Calculated properties

When dilute-limit Ga incorporation in kagome iron monostannide is calculated with DFT-r2SCAN (remark: it replaces Sn; with a chemical potential of 0.0 eV for the replaced atom), the heat of solution from its element is -0.30 eV. When dilute-limit As incorporation in L12 Ni3Ge (Pm-3m, #221) is calculated with DFT-r2SCAN (remark: it replaces Ge; with a chemical potential of -0.98 eV for the replaced atom), the heat of solution from its element is -0.60 eV. When dilute-limit Cu incorporation in titanium nitride (TiN) is calculated with DFT-r2SCAN (remark: it replaces Ti; with a chemical potential of -2.86 eV for the replaced atom), the heat of solution from its element is 1.72 eV. We ran DFT-r2SCAN on a dilute La solute in In (I4/mmm) (remark: it replaces In) and found that its heat of solution from its element is -1.92 eV, its heat of solution at saturation is 0.56 eV and its change of volume is 6.4 Å³ per solute atom. We ran DFT-r2SCAN on dilute-limit Bi incorporation in lanthanum aluminum germanide (LaAlGe) (I41md, #109) (remark: it replaces Ge; with a chemical potential of -1.18 eV for the replaced atom) and found that its heat of solution from its element is 0.09 eV. When dilute-limit Cu incorporation in tau-boride Ta2Ni21B6 is calculated with DFT-r2SCAN (remark: it replaces Ni; with a chemical potential of -0.09 eV for the replaced atom), the heat of solution from its element is -0.02 eV. When a dilute Mn solute in Sc3In (Pm-3m) is calculated with DFT-r2SCAN (remark: it replaces In; with a chemical potential of -1.46 eV for the replaced atom), the heat of solution from its element is 0.10 eV. We ran DFT-r2SCAN on dilute-limit Sn incorporation in Y-Ni-Al compound YNi2Al3 (P6/mmm, #191) (remark: it replaces Al; with a chemical potential of -0.92 eV for the replaced atom) and found that its heat of solution from its element is -0.32 eV. When dilute-limit S incorporation in Sb4Te3 (R-3m, #166) is calculated with r2SCAN+rVV10 (remark: it replaces Te; with a chemical potential of -0.22 eV for the replaced atom), the heat of solution from its element is -0.24 eV. We ran DFT-r2SCAN on dilute-limit Ag incorporation in cubic titanium trialuminide (remark: it replaces Al; with a chemical potential of -0.22 eV for the replaced atom) and found that its heat of solution from its element is -0.31 eV. When dilute-limit Ir incorporation in V2B3 (vanadium boride) (Cmcm, #63) is calculated with DFT-r2SCAN (remark: it replaces V; with a chemical potential of -1.53 eV for the replaced atom), the heat of solution from its element is 0.46 eV. When dilute-limit In incorporation in palladium (Pd) is calculated with DFT-r2SCAN (remark: it replaces Pd), the heat of solution from its element is -1.99 eV, the heat of solution at saturation is 0.09 eV and the change of volume is 3.5 Å³ per solute atom. We ran DFT-r2SCAN on dilute-limit Si incorporation in distrontium rhodate (Sr2RhO4) (I4/mmm, #139) (remark: it replaces Rh; with a chemical potential of -1.28 eV for the replaced atom) and found that its heat of solution from its element is -7.27 eV. We ran DFT-r2SCAN on a dilute Si solute in L10 MnGa (P4/mmm) (remark: it replaces Ga; with a chemical potential of -0.36 eV for the replaced atom) and found that its heat of solution from its element is -0.30 eV. We ran DFT-r2SCAN on dilute-limit Si incorporation in BaAu3Ge (barium gold germanide) (P4/nmm, #129) (remark: it replaces Ge; with a chemical potential of -0.31 eV for the replaced atom) and found that its heat of solution from its element is -0.49 eV. We ran DFT-r2SCAN on dilute-limit In incorporation in SnGe7 (tin germanide) (P-43m, #215) (remark: it replaces Ge; with a chemical potential of 0.0 eV for the replaced atom) and found that its heat of solution from its element is 0.32 eV.